Computed values

Si3Ge (P-4m2) with N on 1.04% of the Si sites (3.8×10²⁰ cm⁻³), ordered alloy, periodic array of neutral dopants, site beside 4 Si, at the undoped r2SCAN lattice, site symmetry m by r2SCAN meta-GGA (remark: not checked against measurements; another form is close in energy, and other methods may prefer it) => mean nearest-neighbor distance of N 2.180 Å, shortest nearest-neighbor distance of N 1.845 Å, longest nearest-neighbor distance of N 3.172 Å, displacement of N from the lattice site 0.60 Å, magnetic moment per dopant 1 μB, mean nearest-neighbor distance of the replaced atom in the undoped host 2.362 Å